DFT results

InGaSb2(100) [zincblende (110)]/CaCN2(01-12) interface
functional: r2SCAN+rVV10 with HSE06 band edges
valence band lineup (InGaSb2 measured from CaCN2): 1.88 eV
conduction band lineup (InGaSb2 measured from CaCN2): -2.86 eV

Fm-3m SrF2(111) on C2/c SrAl4O7(110), fit 2
functional: r2SCAN+rVV10 with HSE06 band edges
valence band lineup (SrF2 measured from SrAl4O7): -2.88 eV
conduction band lineup (SrF2 measured from SrAl4O7): 0.601 eV

InGaP2(112) [zincblende (110)]/La2Si2O7(011) interface
functional: r2SCAN+rVV10 with HSE06 band edges
valence band lineup (InGaP2 measured from La2Si2O7): 1.90 eV
conduction band lineup (InGaP2 measured from La2Si2O7): -3.27 eV

ZnGa2Te4(001)/Cu2CdSiTe4(001) interface, fit 2
functional: r2SCAN+rVV10 with HSE06 band edges
valence band lineup (ZnGa2Te4 measured from Cu2CdSiTe4): 0.0799 eV
conduction band lineup (ZnGa2Te4 measured from Cu2CdSiTe4): 0.479 eV